First-principles data

amorphous InGaZnO4 surface with 6.9 OH groups per nm², band of the Hf-O stretch of OH bonded to Hf and In (mixed with the In-O stretch of OH bonded to Hf and In; one mode per cell) at the reacting site after the step O-HfCl3* + H2O → O-HfCl2(OH)* + HCl (earlier: HfCl4 binds at O-H and loses Cl as HCl), simulation cell of 1.2 nm² by rev-vdW-DF2 (remark: such values missed their lab check in r2SCAN+rVV10; one small patch, and a learned potential made the glass; other bonds also changed, which the equation doesn't show; the product may have lower forms; less sure, as it couples to atoms that were held) -> harmonic vibrational wavenumber ν̃ 344 cm⁻¹
corundum (alumina), O_i-Si_Al, charge -1, C1 symmetry, local vibrational mode: the highest of 2 by PBEsol at r2SCAN's lattice (remark: its lab check passed, but had no case like this) -> harmonic vibrational frequency (80-site supercell, single k-point) 965 cm⁻¹
Si (001) (2×1 phase, H-capped elsewhere), band of the Si-Si stretch of SiH3 bonded to Si (mixed with the motion of the slab's own bonds; one mode per cell) at the reacting site after the step SiH3CH3(g) → SiH3* + CH3* (at the two atoms of one dimer (bare Si and bare Si)), simulation cell of 2.4 nm² by r2SCAN+rVV10 (remark: the product may have lower forms) -> harmonic vibrational wavenumber ν̃ 470 cm⁻¹, harmonic vibrational frequency upon H-to-D isotopic substitution 458 cm⁻¹
Si0.5Ge0.5(100) decorated with OH on each dimer's Si atom and H on its Ge atom, zigzag along the row, band of the symmetric Hf-N stretch of N bonded to two C and Hf (mixed with the rock of CH3 bonded to N; symmetric N-C stretch of CH3 bonded to N; one mode per cell) at the reacting site after the step O-H* + Hf(NMe2)4 → O-Hf(NMe2)3* + HNMe2, simulation cell of 1.2 nm² by rev-vdW-DF2 (remark: one random arrangement of the alloy; the product may have lower forms) -> harmonic vibrational wavenumber ν̃ 521 cm⁻¹
α-cristobalite SiO2(101) surface with 4.9 single silanol groups per nm², band of the Hf-O stretch of OH bonded to Hf (mixed with the bend of OH bonded to Hf; the 3rd highest in wavenumber of 3 such; 2 modes per cell) at the reacting site before the step Hf-O-H* + InMe3 → Hf-O-InMe2* + CH4 (earlier: HfCl4 binds at O-H and loses Cl as HCl, then H2O replaces the grafted group's Cl with OH, releasing HCl (three times)), simulation cell of 1.6 nm² by r2SCAN+rVV10 (remark: such values missed their lab check in r2SCAN+rVV10) -> harmonic vibrational frequency (intensity-weighted average) 546 cm⁻¹, harmonic vibrational frequency upon H-to-D isotopic substitution 496 cm⁻¹
hexagonal La2O3 [P-3m1], vacancy of O next to interstitial H, charge +1, at a 6-fold site of O, D3d symmetry, local vibrational mode: the highest of 2 by r2SCAN (remark: the H fills the vacancy) -> ω_harm 789 cm⁻¹, harmonic vibrational frequency (70-site supercell, single k-point) 790 cm⁻¹, harmonic LVM frequency ω after D-for-H substitution at the defect 579 cm⁻¹
AlN(10-10) surface with each top-layer Al capped by one OH and each top-layer N by one H, band of the bend of OH bonded to Al (2 modes per cell) at the reacting site after the step O-H* + HfCl4 → O-HfCl3* + HCl, simulation cell of 0.9 nm² by PBEsol (remark: the product may have lower forms) -> harmonic vibrational frequency (intensity-weighted average) 691 cm⁻¹
clean GaN(10-10) slab, band of the rock of CH3 bonded to N (mixed with the antisymmetric N-C stretch of CH3 bonded to N; the 2nd highest in wavenumber of 3 such; 10 modes per cell) at the reacting site after the step Hf(NMe2)4 → Hf(NMe2)3* + NMe2*, simulation cell of 1.0 nm² by PBEsol (remark: the product may have lower forms) -> harmonic vibrational frequency (intensity-weighted average) 1111 cm⁻¹
4H-silicon carbide, Mg_Si-B_Si, 4H polytype, charge 0, C1 symmetry, local vibrational mode: the highest of 3, mostly of atoms other than the defect's B, in a phonon gap by PBEsol at r2SCAN's lattice (remark: its lab check passed, but had no case like this; the ground state's spin is unsure) -> ω_harm 703 cm⁻¹
α-quartz GeO2 [P3121], Si on Ge's site next to Y on Ge's site, charge -1, C1 symmetry, local vibrational mode: the highest of 7, mainly a stretch of O-Si by HSE06 at r2SCAN's lattice (remark: its lab check passed, but had no case like this; the structure may be metastable in r2SCAN) -> ω_harm 1073 cm⁻¹
bare Ru(0001), band of the C-H stretch of CH3 bonded to three Ru (one mode per cell) at the reacting site after the step AlMe2(OiPr) → AlMe(OiPr)* + Me*, 1.0 nm² cell by rev-vdW-DF2 (remark: such values missed their lab check in r2SCAN+rVV10; the product may have lower forms) -> harmonic vibrational wavenumber ν̃ 2749 cm⁻¹
bare Al(111), band of the Ru-C stretch of CH2 bonded to C and Ru (mixed with the skeletal bend at C bonded to O and Ru; skeletal bend at Ru bonded to three Al and six C; the higher in wavenumber of 2 such; one mode per cell) at the reacting site after the step Ru(dmbd)(CO)3 → Ru(dmbd)(CO)2* + CO* (dmbd = 2,3-dimethylbutadiene), 1.1 nm² cell by r2SCAN+rVV10 (remark: such values missed their lab check in r2SCAN+rVV10; the product may have lower forms) -> harmonic vibrational wavenumber ν̃ 372 cm⁻¹, harmonic vibrational frequency upon H-to-D isotopic substitution 348 cm⁻¹
H-terminated Ge(100)-(2×1) (one H per dimer atom), band of the N-C stretch of CH2 bonded to C and N (mixed with the C-C stretch of CH3 bonded to C; the lower in wavenumber of 2 such; one mode per cell) at the reacting site after the step Ge-H* + Hf(NEtMe)4 → Ge-NEtMe* + HfH(NEtMe)3, simulation cell of 1.3 nm² by PBEsol (remark: the product may have lower forms) -> harmonic vibrational wavenumber ν̃ 870 cm⁻¹
zincblende zinc telluride, N_Te, charge -1, Td symmetry, local vibrational mode: the highest of 2, 3-fold degenerate by RPBE at r2SCAN's lattice -> harmonic vibrational frequency (64-site supercell, single k-point) 496 cm⁻¹
CuAu-I ordered InGaAs2, V_Ga-Si_In, In and Ga in alternate (001) planes (the real alloy is mostly random), charge -2, C1 symmetry, local vibrational mode: the 2nd highest of 3 by PBEsol at r2SCAN's lattice -> harmonic vibrational frequency (64-site supercell, single k-point) 334 cm⁻¹
o-hafnium oxide [Pca21], H_i-Sc_Hf, charge -2, C1 symmetry, local vibrational mode: the highest of 3 by RPBE at r2SCAN's lattice -> ω_harm 1559 cm⁻¹
2H-tungsten diselenide, N_Se-N_Se, 2H polytype, at the measured lattice, charge 0, Cs symmetry, local vibrational mode: the highest of 8, shared by the defect's N and N by PBEsol -> ω_harm 603 cm⁻¹
pristine Mo(110), band of the C-C stretch of CH3 bonded to C (one mode per cell) at the reacting site before the step Et* + H* → C2H6 (earlier: C2H6 dissociates at a bond to H), simulation cell of 1.1 nm² by r2SCAN+rVV10 (remark: such values missed their lab check in r2SCAN+rVV10) -> harmonic vibrational wavenumber ν̃ 973 cm⁻¹
NH2/NH-terminated β-Si3N4(0001) (6.0 NH2 nm⁻², 6.0 NH nm⁻²), band of the bend of NH bonded to two Si (2 modes per cell) at the reacting site before the step N-H* + B2H6 → N-B2H5* + H2, simulation cell of 1.5 nm² by r2SCAN+rVV10 (remark: such values missed their lab check in r2SCAN+rVV10) -> harmonic vibrational frequency (intensity-weighted average) 1210 cm⁻¹, harmonic vibrational frequency upon H-to-D isotopic substitution 1015 cm⁻¹